DFT results

PBEsol gives NaCl-type tin(II) selenide a ΔE (vs. I4/mmm phase) of -56.35 meV atom⁻¹.